DFT results

We ran HISS on Cs2K2NaLi3Te4 (Fmm2) and found that its computed VBM–CBM gap is 3.18 eV.
When ZnHg<sub>3</sub>Se<sub>4</sub> (#160) is calculated with MACE-MPA-0 (machine-learned potential), the average volume per atom is 29.1 Å³/atom.